DFT results

| Crystal | Space group | System | Theory | Remark | Result |
|---|---|---|---|---|---|
| gas-phase dissociative electron attachment e⁻ + SnCl4(NMe3) → SnCl4⁻ + NMe3 | - | - | r2SCAN-D4//ωB97X-D3(BJ) | not checked against measurements | thermochemical onset at 0 K -1.79 eV |
| O vacancy with added 2 F near the interface of Al2O3 on Al0.25Ga0.75N(0001) | - | 1.1 Å from the N-face Al0.25Ga0.75N (000-1) interface (interface 2) into the amorphous Al2O3 | DFT-HSE06 | one site in one model | total spin moment in charge state 0 0.00 μB |
| gas-phase reaction BiH2(NHMe) → BiH3 + HN=CH2 | - | - | ωB97M(2)//PBE0-D3(BJ) | not checked against measurements | reaction enthalpy change, ΔH_rxn (298 K) 79.2 kJ/mol |
| the reaction Sc(Me-amd)Cp2* + H* → ScCp2* + HMe-amd* on Al/Sc-terminated Al3Sc(111) | - | HMe-amd: N,N'-dimethylacetamidine, Me-amd: N,N'-dimethylacetamidinate | harmonic transition-state theory on RPBE//rev-vdW-DF2 | only an estimate, as no saddle converged | log10 of the forward rate constant in site⁻¹ s⁻¹ at 200 °C and unit coverages -14.5; log10 of the forward rate constant in site⁻¹ s⁻¹ at 300 °C and unit coverages -9.7; log10 of the forward rate constant in site⁻¹ s⁻¹ at 400 °C and unit coverages -6.3; log10 kb (s⁻¹ per site, unit coverages) at 300 °C 1.5 |
| Ge | - | defect pair of H at an interstitial site and substitutional N, most stable configuration of each charge state | DD-r2SCAN | - | defect relaxation volume for q = 0 -10.4 Å^3; dE_f/dε for biaxial strain in the (001) plane, tension positive, q = 0 63 meV/%; strain sensitivity of the defect formation energy under [110] uniaxial tensile stress, signed minimum over orientations (q = 0) -33 meV/%; dE_f/dε for uniaxial stress ∥ [110] (ε > 0 in tension, q = 0, max. over orientations) 94 meV/% |
| gas-phase dissociation SnMe2Et⁺ → SnMe2 + C2H5⁺ | - | - | ωB97M-V//ωB97X-D3(BJ) | not checked against measurements | dissociation energy D_0 3.23 eV |
| monoclinic indium aluminum nitride (InAl7N8) | Cm | Ta substituting for Al, alloy with ordered site occupancy, 4b crystallographic site with 4 adjacent nitrogen atoms, 1.90 Å away on average | DFT-HSE06 | - | zero-phonon line for hole capture in charge state +1 3.15 eV; Franck–Condon relaxation energy on hole trapping by the +1 charge state 0.89 eV; average vibrational quantum for hole capture by a center of charge +1 76 meV; S (Huang–Rhys, lower bound) for h⁺ capture at q = +1 11.6; ΔEb (classical, nonradiative hole capture, q = +1) 1.44 eV; vertical emission energy for radiative hole capture by the +1 state 2.26 eV |
| the aqueous half-reaction [SnF2(OH)4]²⁻ + 2 H⁺ + 2 e⁻ ⇌ [SnF2(OH)2]²⁻ + 2 H2O | - | - | ωB97M-V/SMD//B3LYP-D4 with 12 explicit outer waters | the method's mean absolute error on like measurements is 0.19 V | standard reduction potential on the SHE scale -0.04 V |
| a single Mg adatom on Mg(0001) | - | - | RPBE | the same calculation in r2SCAN+rVV10 missed its lab check on barriers | Ea for hopping along the fast-diffusion direction 0.016 eV |
| reaction Al(N(CH3)2)(acac)* → Al(acac)* + N(CH3)2* on Al-terminated θ-CuAl2(001) | - | acac: acetylacetonate | optB88-vdW//rev-vdW-DF2 | this method puts whole depositions too far uphill; the surface itself rearranges | reaction energy for separately adsorbed reactants and products 0.67 eV |
| gaseous Ge(SH)2 | - | name: bis(sulfanyl)germanium | ωB97M-V without VV10//ωB97X-D3(BJ) | - | electric dipole moment 2.04 D |
| (2×1)-reconstructed Si(100) carrying one Cl on every dimer atom | - | etch step Cl2(g) → Cl (held as an anion, near the surface but with no covalent bond to it) + Cl (on the site's own Si and its neighbour Si), with the surface's Si-Si (the named bond) parted (the first reaction of Cl2 near the Si-Si dimer bond of (*Si)2(*SiCl)SiCl), A = 1.18 nm² per surface cell | HSE06-D3(BJ)//r2SCAN+rVV10 | r2SCAN+rVV10 missed its lab check on barriers; another bond may react more easily | intrinsic activation energy (relative to the adsorbed reactant) 0.79 eV; apparent activation barrier relative to the separated reactants 0.60 eV; activation barrier in the reverse direction 0.64 eV; highest overall barrier between any state and a later state on the energy profile 0.79 eV |